Simulation summary

compound; symmetry; method; remark; conduction-band effective mass [m_0]
Na3LiNb4N8; R-3m; GGA-PBEsol; -; 0.59
ordered LiTa0.5Nb0.5O3; R3; revPBE; doubtful; 1.32